Sm18Si4As17 (P-3m1) was studied in DFT (r2SCAN), where its energy of formation equals -1.58 eV/atom.
Within DFT (r2SCAN), SnSc17Se18S18 (P1, no. 1) is found to have an energy of formation of -1.61 eV/atom.
Within DFT (r2SCAN), Zr5Sb3O (P6_3/mcm, no. 193) is found to have an energy of formation of -1.22 eV/atom.
Mo2Ag3O8 (R-3m, no. 166) was studied in DFT (r2SCAN), where its energy of formation equals -1.34 eV/atom.
Within r2SCAN+rVV10, Au7Sr4 (R-3m, no. 166) is found to have an energy of formation of -0.72 eV/atom.
CuBaP (P6_3/mmc, no. 194) was studied in r2SCAN+rVV10, where its energy of formation equals -0.90 eV/atom.
Th3La2Na (P-3m1, no. 164) was studied in DFT (r2SCAN), where its energy of formation equals 0.03 eV/atom.
Within DFT (r2SCAN), Hf5InLa3Se3S10 (C2/m, no. 12) is found to have an energy of formation of -1.91 eV/atom.
BiPbLa2 (R-3m, no. 166) was studied in r2SCAN+rVV10, where its energy of formation equals -0.95 eV/atom.
AlGaCu2Te4 (I-4, no. 82) was studied in hybrid DFT (HSE06), where its energy of formation equals -0.47 eV/atom.
CdAg2GeTe4 (I-42m, no. 121) was studied in r2SCAN+rVV10, where its energy of formation equals -0.17 eV/atom.
ZrPb2O6 (Pbcn, no. 60) was studied in DFT (r2SCAN), where its energy of formation equals -1.85 eV/atom.
Within DFT (r2SCAN), Ba2Sr2NiFeMo2O12 (R-3m) is found to have an energy of formation of -2.54 eV/atom.
Within r2SCAN+U, PrBi8Fe7B16O48 (R3, no. 146) is found to have an energy of formation of -2.19 eV/atom.
Experiment gives K5As4 (C2/m) a formation enthalpy of -452.7 kJ/mol (298 K). K5As4 (P2_1, no. 4) was studied in r2SCAN+rVV10, where its energy of formation equals -0.49 eV/atom.
Within r2SCAN+U, CuYO2 (I4/mmm, no. 139) is found to have an energy of formation of -2.40 eV/atom.
Within DFT (r2SCAN), W15Li13N28 (R3, no. 146) is found to have an energy of formation of -0.75 eV/atom.
Within rev-vdW-DF2, Li3IrPd4Zn4In4 (Fm-3m) is found to have an energy of formation of -0.41 eV/atom.
Al12Au3Cu2Si (C2/m, no. 12) was studied in DFT (r2SCAN), where its energy of formation equals -0.30 eV/atom.
Experimentally, Al2O3 (Pna21) has a formation enthalpy of -1662 kJ/mol, or -3.445 eV/atom (κ, 298.15 K). aluminum oxide (Al2O3) (Pna2_1, no. 33) was studied in hybrid DFT (HSE06), where its energy of formation equals -3.13 eV/atom.
Ga2Ge2O7 (Fd-3m, no. 227) was studied in DFT (PBEsol), where its energy of formation equals -1.62 eV/atom.
Within DFT (r2SCAN), Mn3GeC (Pm-3m, no. 221) is found to have an energy of formation of -0.10 eV/atom.
Within DFT (r2SCAN), Ta2Sc5N5 (I4/mmm, no. 139) is found to have an energy of formation of -1.73 eV/atom.
When CaTiO3 (Pnma) is measured, the formation enthalpy is -1660.6 kJ/mol, or -3.4422 eV/atom (298 K). Within r2SCANh, tetragonal calcium titanate (I4/mcm, no. 140) is found to have an energy of formation of -3.46 eV/atom.